PBEsol gives hcp ruthenium (space group P63/mmc) (under an applied pressure of 8 GPa) a DOS near E_F (about ±0.2 eV) of 0.769 states/eV per atom.

MACE-MPA-0 (machine-learned potential) gives Si2GeO6 (space group C2) (-1.6% (010) biaxial strain) an energy relative to the unstrained structure of 2.561 meV per atom and a direction-averaged in-plane stress σ_ip (positive for tension) of -1.898 GPa.

PBE+D3(BJ) gives ReWS2Se2 (space group P3m1) a crystal density of 8.961 g/cc, a mean nearest-neighbour distance of 2.442 Å, a lattice parameter a of 3.189 Å, a unit-cell parameter c of 12.46 Å and an average nearest-neighbor distance at the 6-coordinate Re site of 2.471 Å.

PET-OMat-S (machine-learned potential) predicts that Mg2SSe (space group R-3m) (-1.2% biaxial strain in the (11-20) plane) (remark: without LO-TO splitting) has a highest optical phonon frequency at Γ of 341 1/cm.

PBE+U predicts that Rb2CoNi3F10 (space group P-1) has a largest on-site spin moment of 2.800 μ_B.

GLLB-SC predicts that a sheet of ZnBi2Te4 (+3.6% biaxial strain in its plane) (remark: doubtful) has a harmonic mean of the directional hole effective masses of 0.723 m0.

PBEsol gives CrNiTe2 (space group R3m) (remark: doubtful: it includes the strain energy of another functional's geometry) a formation energy of 0.19 eV atom⁻¹.

LDA gives Sc3InAl2N6 (space group Cm) (-1.5% (001) biaxial strain) a calculated E_gap of 1.00 eV.